Simulation summary

crystal  symmetry  system  functional  ordering energy from a machine-learned potential [meV atom⁻¹]
cubic SnVCo2  Fm-3m, cubic  pair: Sn V  a learned potential, in random cells that it relaxed and DFT didn't  91